crystal & space group & case & method & remark & CBM depth below vacuum [eV] \\
\hline
NiBi$_2$F$_8$ & C2/m & ultrathin sheet, thickness 1 layer & HISS & not the ground state & 3.70 \\
SrMn2F6 & P-31m & (10-11) surface, 3.5 Å film & HISS & - & 1.85 \\
BaAgAsTe3 (110) surface & P21/m, #11 & 11.6 Å thick & vdW-DF-cx & - & 3.32 \\
SrSiAs2 & I-42d & (110) surface, 7.5 Å film & N12-SX & - & 2.37 \\
HoVO$_4$ (holmium orthovanadate) & I4$_1$/amd & (100)-oriented surface, thickness t = 3.6 Å & DFT-r2SCAN & - & 5.10 \\
RaPo3 & P4/mbm & (100) surface, 16.5 Å film & DFT-HSE06 & - & 3.93 \\
RbLiGeF$_6$ & P312 & (11$\bar{2}$0)-oriented surface, thickness t = 5.2 Å & DFT-PBEsol & - & 2.80 \\
HfTeSe$_4$ & P2/m & ultrathin sheet, thickness 1 layer & HSE06+D3(BJ) & - & 4.42 \\
BeCN2 & I-4m2 & (100) surface, 5.9 Å film & DFT-PBEsol & - & 2.09 \\
SiTe & C2 & sheet, 1 layer & rVV10 & - & 3.96 \\
NaAlSe$_2$ & I4/mcm & (100)-oriented surface, thickness t = 3.8 Å & r2SCAN+D3(BJ)-ATM & - & 2.74 \\
K2RbCs3Sb2(11-20) surface & #156 & 6.1 Å thick & DFT-HSE06 & - & 1.53 \\
KCuCl2 & - & (11-20) film, about 10 Å thick (on the ordered crystal's own axes) & DFT-HSE06 & - & 1.74 \\
K$_2$MgGeS$_4$ & C2 & (100)-oriented surface, thickness t = 7.1 Å & DFT-PBEsol & - & 2.00 \\
BeGeAs2 & I-42d & (110) surface, 7.6 Å film & DFT (LDA) & - & 4.79 \\
Sn2SSe3 & Cm & sheet, 1 layer & LAK & doubtful & 4.95 \\
rutile germanium dioxide & - & (100)-oriented surface, thickness t = 8.9 Å & DFT-r2SCAN & - & 5.95 \\
Cs$_2$FeF$_6$ & P$\bar{3}$m1 & (11$\bar{2}$0)-oriented surface, thickness t = 9.1 Å & DFT-r2SCAN & - & 6.03 \\
Lu2ZrO5 & - & (001) film, about 11 Å thick (on the ordered crystal's own axes), with La for the outermost Lu & DFT-PBEsol & - & 0.82 \\
Ca$_2$CdAs$_2$ & Cmc2$_1$ & (010)-oriented surface, thickness t = 16.2 Å & GAM & - & 2.70 \\
LaOH & F$\bar{4}$3m & (110)-oriented surface, thickness t = 6.0 Å & DFT-HSE06 & - & 0.85 \\
K$_2$AgAuS$_2$ & C2/m & (010)-oriented surface, thickness t = 9.5 Å & HISS & - & 1.95 \\
HgS (mercury sulfide) & Pmn2$_1$ & (100)-oriented surface, thickness t = 3.8 Å & DFT (LDA) & - & 4.58 \\
PbFCl-type NdSeF & - & (100)-oriented surface, thickness t = 4.0 Å & DFT-PBEsol & - & 5.15 \\